HfZrO4 [P-1] / DFT-r2SCAN / C11: 332 GPa / C12: 177 GPa / C13: 92.8 GPa / C22: 413 GPa / C23: 168 GPa / C33: 265 GPa